delafossite AgAlO$_{2}$ (R$\bar{3}$m), substitutional rhodium on the aluminum site (Rh$_\text{Al}$), 1/13 substitution by MS1 (remark: doubtful: it includes the strain energy of another functional's geometry) => ΔE$_{sub}$ 5.45 eV